Calculated properties

PBEsol gives Pb2STe [C2/m] (+3% uniaxial strain along [001]) a calculated smallest direct gap of 0.464 eV.

PET-OMat-S (machine-learned potential) gives PtNi3Ge2Si2 [#6] a formation energy of -0.42 eV/atom.